VIrO4 (I41md, tetragonal), gap: HSE06, wavelength: 365, period: 100, width: 30, height: 150; r2SCAN+U, with independent particles; 365 nm refractive index (RI) of the film: 2.47; Im(ñ) of the film at 365 nm: 1.03
Sn11Ti3O7 (P21, monoclinic), gap: HSE06, wavelength: 365, period: 100, width: 30, height: 150; r2SCAN, with independent particles; 365 nm refractive index (RI) of the film: 3.32; Im(ñ) of the film at 365 nm: 2.70
Ru5Zn2Te12 (Pmn21, orthorhombic), gap: HSE06, wavelength: 365, period: 100, width: 30, height: 150; r2SCAN+rVV10 with the gap of HSE06, with independent particles; 365 nm refractive index (RI) of the film: 4.13; Im(ñ) of the film at 365 nm: 2.34
Cu2BaO4 (I41/a, tetragonal), gap: HSE06, wavelength: 365, period: 100, width: 30, height: 150; r2SCAN with the gap of HSE06, with independent particles; 365 nm refractive index (RI) of the film: 3.01; Im(ñ) of the film at 365 nm: 1.02
CuGe3Si (P-3m1), gap: HSE06, wavelength: 365, period: 100, width: 30, height: 150; r2SCAN, with independent particles; 365 nm refractive index (RI) of the film: 3.85; Im(ñ) of the film at 365 nm: 2.32
Co3Ni2O9 (P-1, triclinic), gap: HSE06, wavelength: 365, period: 100, width: 30, height: 150; r2SCAN, with independent particles; 365 nm refractive index (RI) of the film: 2.48; Im(ñ) of the film at 365 nm: 1.98
Nb11FeO12 (I4/mmm, tetragonal), gap: HSE06, wavelength: 365, period: 100, width: 30, height: 150; r2SCAN+U, with independent particles; 365 nm refractive index (RI) of the film: 1.93; Im(ñ) of the film at 365 nm: 2.17
CuMn2Re7 (P-6m2, hexagonal), gap: HSE06, wavelength: 365, period: 100, width: 30, height: 150; r2SCAN, with independent particles; 365 nm refractive index (RI) of the film: 3.17; Im(ñ) of the film at 365 nm: 3.12
Pd4CuO5 (P42/m, tetragonal), gap: HSE06, wavelength: 365, period: 100, width: 30, height: 150; r2SCAN+U, with independent particles; 365 nm refractive index (RI) of the film: 2.26; Im(ñ) of the film at 365 nm: 1.70
IrSiSe (P21/c, monoclinic), gap: G0W0, wavelength: 365, period: 100, width: 30, height: 150; r2SCAN+rVV10 with the gap of G0W0 from r2SCAN, with independent particles; 365 nm refractive index (RI) of the film: 4.24; Im(ñ) of the film at 365 nm: 1.41
Pt2PdCuO4 (P2/m, monoclinic), gap: HSE06, wavelength: 365, period: 100, width: 30, height: 150; r2SCAN+U, with independent particles; 365 nm refractive index (RI) of the film: 2.69; Im(ñ) of the film at 365 nm: 1.13
half-Heusler BiCoHf, gap: G0W0, wavelength: 365, period: 100, width: 30, height: 150; r2SCAN with the gap of G0W0 from r2SCAN, with independent particles; 365 nm refractive index (RI) of the film: 4.14; Im(ñ) of the film at 365 nm: 3.06
W12Si23Bi4As (P4/nmm, tetragonal), gap: HSE06, wavelength: 365, period: 100, width: 30, height: 200; r2SCAN, with independent particles; 365 nm refractive index (RI) of the film: 3.87; Im(ñ) of the film at 365 nm: 2.38
Ir3VNbMgSb3 (Cm, monoclinic), gap: G0W0, wavelength: 365, period: 100, width: 30, height: 150; r2SCAN with the gap of G0W0 from r2SCAN, with independent particles; 365 nm refractive index (RI) of the film: 3.63; Im(ñ) of the film at 365 nm: 2.47
CuAg5O8 (P-1, triclinic), gap: HSE06, wavelength: 365, period: 100, width: 30, height: 150; r2SCAN+U, with independent particles; 365 nm refractive index (RI) of the film: 1.95; Im(ñ) of the film at 365 nm: 2.35
BiMg4CaSrSb3 (P3m1, trigonal), gap: G0W0, wavelength: 365, period: 100, width: 30, height: 150; r2SCAN with the gap of G0W0 from r2SCAN, with independent particles; 365 nm refractive index (RI) of the film: 4.54; Im(ñ) of the film at 365 nm: 1.51
PtPdOs2Zr2Hf2Sb4 (Pmm2, orthorhombic), gap: G0W0, wavelength: 365, period: 100, width: 30, height: 150; r2SCAN with the gap of G0W0 from r2SCAN, with independent particles; 365 nm refractive index (RI) of the film: 4.02; Im(ñ) of the film at 365 nm: 2.80
ordered Ga0.5Al0.5Bi (I-42d, tetragonal), gap: HSE06, wavelength: 365, period: 100, width: 30, height: 150; r2SCAN, with independent particles; 365 nm refractive index (RI) of the film: 4.14; Im(ñ) of the film at 365 nm: 2.51
CdCu2O4 (I41/a, tetragonal), gap: G0W0, wavelength: 365, period: 100, width: 30, height: 150; r2SCAN+U with the gap of G0W0 from r2SCAN, with independent particles; 365 nm refractive index (RI) of the film: 3.40
RhCoHf2Sb2 (I-42d, tetragonal), gap: G0W0, wavelength: 365, period: 100, width: 30, height: 150; r2SCAN with the gap of G0W0 from r2SCAN, with independent particles; 365 nm refractive index (RI) of the film: 4.45; Im(ñ) of the film at 365 nm: 2.37
Os3O8 (Cmmm, orthorhombic), gap: HSE06, wavelength: 365, period: 100, width: 30, height: 150; r2SCAN, with independent particles; 365 nm refractive index (RI) of the film: 2.01; Im(ñ) of the film at 365 nm: 1.27
half-Heusler LuNiBi (F-43m), gap: HSE06, wavelength: 365, period: 100, width: 30, height: 150; r2SCAN with the gap of HSE06, with independent particles; 365 nm refractive index (RI) of the film: 3.20; Im(ñ) of the film at 365 nm: 2.08
cubic antiperovskite SnCa3O, gap: own, wavelength: 365, period: 100, width: 30, height: 150; r2SCAN with the gap of VASP's r2SCAN, with independent particles; 365 nm refractive index (RI) of the film: 3.02; Im(ñ) of the film at 365 nm: 2.03
Sc2PbTe3Se (Pnma, orthorhombic), gap: G0W0, wavelength: 365, period: 100, width: 30, height: 150; r2SCAN with the gap of G0W0 from r2SCAN, with independent particles; 365 nm refractive index (RI) of the film: 3.77; Im(ñ) of the film at 365 nm: 2.35
Co3NiO7 (P-1, triclinic), gap: HSE06, wavelength: 365, period: 100, width: 30, height: 150; r2SCAN, with independent particles; 365 nm refractive index (RI) of the film: 2.58; Im(ñ) of the film at 365 nm: 1.93
Bi2SeS2 (Pnma, orthorhombic), gap: HSE06, wavelength: 365, period: 100, width: 30, height: 113; r2SCAN with the gap of HSE06, with independent particles; 365 nm refractive index (RI) of the film: 4.30; Im(ñ) of the film at 365 nm: 2.28
molybdenite (molybdenum(IV) sulfide) (P63/mmc, hexagonal), gap: G0W0, wavelength: 365, period: 100, width: 30, height: 150; r2SCAN+rVV10 with the gap of G0W0 from r2SCAN, with independent particles; 365 nm refractive index (RI) of the film: 3.68; Im(ñ) of the film at 365 nm: 2.40